Crystal & Symmetry & Theory & Remark & Highest phonon wavenumber at q = 0 (without LO–TO splitting) [1/cm] \\
\hline
In3Ga2P4Sb & Cm & MACE-MPA-0 (machine-learned potential) & without LO-TO splitting & 336 \\